Simulation summary

## α-cristobalite SiO$_{2}$(101) slab bearing 4.9 single silanols (≡Si-OH) per square nanometer of surface, band of the rock of CH3 bonded to Mo (mixed with the Mo-C stretch of CH3 bonded to Mo; the lower in wavenumber of 2 such; one mode per cell) at the reacting site after the step O-MoCl4* + AlMe3 → O-MoMeCl3* + AlMe2Cl (earlier: MoCl5 binds at O-H and loses Cl as HCl), supercell cross-section 1.6 nm²
DFT (PBEsol) results
remark: such values missed their lab check in r2SCAN+rVV10; the product may have lower forms
harmonic frequency: 616 cm^-1

## hafnia (Pca2$_{1}$), $\mathrm{F_{O}}$–$\mathrm{Si_{Hf}}$ pair, charge +1, at a 3-fold site of O, C1 symmetry, local vibrational mode: the 2nd highest of 3, mainly a stretch of O-Si
HSE06 at r²SCAN's lattice results
remark: its lab check passed, but had no case like this
harmonic vibrational frequency: 933 cm^-1

## β-Si$_{3}$N$_{4}$(0001) (NH$_{2}$: 6.0 nm⁻², NH: 6.0 nm⁻²), gain peak (mostly the scissor of NH2 bonded to Si) in the infrared difference spectrum (after less before, reacting groups only, field normal to the surface, 20 cm-1 line width) of the step N-H* + HfI4 → N-HfI3* + HI, supercell cross-section 1.5 nm²
r²SCAN+rVV10 results
remark: such values missed their lab check in r2SCAN+rVV10; the product may have lower forms
harmonic frequency: 1575 cm^-1

## bare ruthenium (0001) substrate, band of the bend of CH bonded to two C and Ru (mixed with the C-C stretch of CH bonded to two C and Ru; the 4th highest in wavenumber of 6 such; 2 modes per cell) at the reacting site after the step RuCp2 → C10H9Ru* + H* (RuCp2 dissociates at a C-H bond of a ring), supercell cross-section 1.0 nm²
r²SCAN+rVV10 results
remark: such values missed their lab check in r2SCAN+rVV10; the product may have lower forms
ω$_{harm}$ (intensity-weighted mean): 1013 cm^-1
harmonic frequency with H replaced by D: 777 cm^-1

## wurtzite GaN (P63mc), Li on Ga's site next to Mn on Ga's site, charge -2, Cs symmetry, local vibrational mode: the 4th highest of 8, mostly of atoms other than the defect's Li, in a phonon gap
r2SCAN meta-GGA results
remark: its lab check passed, but had no case like this
harmonic vibrational frequency: 500 cm^-1
harmonic frequency with ⁶Li replacing ⁷Li at the defect's Li site: 504 cm^-1
mode wavenumber in the harmonic approximation (one N 2.03 Å from the defect's Li labelled as ¹⁵N rather than ¹⁴N): 493 cm^-1

## amorphous InGaZnO$_{4}$ surface carrying 6.9 × 10¹⁴ OH/cm², band of the symmetric C-H stretch of CH3 bonded to C (3 modes per cell) at the reacting site after the step O-H* + Si(OEt)4 → O-Si(OEt)3* + EtOH, supercell cross-section 1.2 nm²
r²SCAN+rVV10 results
remark: such values missed their lab check in r2SCAN+rVV10; one small patch, and a learned potential made the glass; the product may have lower forms
ω$_{harm}$ (intensity-weighted mean): 3006 cm^-1
Morse-corrected vibrational frequency: 2878 cm^-1
harmonic frequency with H replaced by D: 2160 cm^-1